Within GGA-PBE, As2GaAlN4 (space group #156) is found to have a formation energy of 0.07 eV per atom.
Within GGA-PBE, Na2CaZrO4 (space group #1) (remark: doubtful: it includes the strain energy of another functional's geometry) is found to have a formation energy of -2.73 eV per atom.
Within PET-OMAD-S (machine-learned potential), Sn4S3Se4Te (space group #156) (remark: doubtful: it includes the strain energy of another functional's geometry) is found to have a formation energy of -0.14 eV per atom.
HgAlGaSe4 (space group #82) was studied in GGA-PBEsol, where its formation energy equals -0.58 eV per atom.
Within DFT-LDA, Li2PbO2 (space group #19) (remark: doubtful: it includes the strain energy of another functional's geometry) is found to have a formation energy of -1.73 eV per atom.
ordered Ga0.125Al0.875P (space group #160) was studied in GGA-PBEsol, where its formation energy equals -0.55 eV per atom.
Within PET-OMAD-S (machine-learned potential), Hf2SeTe3 (space group P3m1) (remark: doubtful: it includes the strain energy of another functional's geometry) is found to have a formation energy of -0.83 eV per atom.
Within r²SCAN+rVV10, ZrTiSn2S8 (space group P2/m) (remark: doubtful: it includes the strain energy of another functional's geometry) is found to have a formation energy of -1.08 eV per atom.